DFT results

Sr2TiRuO6 (I4/m, No. 87) | LAK | DOS within ~0.2 eV of EF: 0.227 states/eV per atom | spin polarisation of the electronic states near the Fermi level: -100 % | maximum atom-resolved spin moment: 1.424 Bohr magnetons
SiGe (Pmm2, No. 25) | GFN1-xTB (tight binding) | transverse wave speed cT in a polycrystalline solid: 3.317 km s⁻¹ | elastic Debye temperature θD: 386.4 K
beta-lithium aluminide (Fd-3m, No. 227) | LDA (remark: without LO-TO splitting) | highest Γ-point phonon frequency: 398 cm⁻¹
LaTaP2I2 (R-3m, No. 166) | RPBE | enthalpy of formation: -0.2 eV/atom
L10 CoNi (P4/mmm, No. 123), under an applied pressure of 5 GPa | r²SCAN | magnetic moment: 1.3 μB per atom [experimental value: Co0.5Ni0.5 (alloy, Fm-3m) at ambient pressure: saturation moment per atom 1.14 μB]
dicobalt arsenide (P4/nmm, No. 129) | PET-OMat-S (machine-learned potential) | lowest optical phonon frequency at Γ (imaginary shown as negative): 86.54 cm⁻¹
Al8As7Sb (Pm, No. 6) | TPSS (remark: doubtful) | electron band mass: 0.30 m₀
rock-salt indium(III) antimonide | r²SCAN | DOS within ~0.2 eV of EF: 0.610 states/eV per atom | mean Fermi speed: 9.670 10⁵ m/s